{"compound": "Tl6Au5Te6", "space_group": "P-1", "method": "r²SCAN+rVV10", "average volume per atom [Å³ per atom]": 30.4}
{"compound": "Ti2NbRu", "space_group": "P4/mmm", "method": "r²SCAN", "E_f [eV per atom]": -0.40}
{"compound": "LaN2", "space_group": "I4/mmm", "method": "GGA-PBE", "average volume per atom [Å³ per atom]": 14.6}
{"compound": "K3BF6", "space_group": "I4/m", "method": "r²SCAN0", "computed bandgap [eV]": 10.19}
{"compound": "V4IrPtB4", "space_group": "Immm", "method": "r²SCAN", "E_f [eV per atom]": -0.73}
{"compound": "SrLaFeSnO6", "space_group": "Pc", "method": "r²SCAN+U", "net magnetic moment μ [μ_B/atom]": 0.00}
{"compound": "Li2WSe4", "space_group": "I-42m", "method": "r²SCAN", "mass density [g/cm3]": 4.20, "energy relative to the most stable decomposition products [meV atom⁻¹]": 71, "crystal binding energy relative to isolated atoms [eV per atom]": 3.84}
{"compound": "cesium cadmium fluoride", "space_group": "Pm-3m", "method": "HSEsol", "average volume per atom [Å³ per atom]": 17.5}